{"compound": "a free-standing (100) film of 6 cation layers cut from polar orthorhombic (Pca21) HfO2", "system": "polar axis c, 1×2 cell, bare, doped with 2 Sc for Hf and 1 O vacancy per 51 Å² cell, dopants in the middle layers", "method": "one-shot HSE06 on r2SCAN+rVV10 orbitals and geometries", "remark": "not checked against measurements; the doped film is only metastable; includes a rearrangement of a face", "Sc solution energy with bixbyite Sc2O3 as source and monoclinic HfO2 as sink [eV per Sc]": 0.602}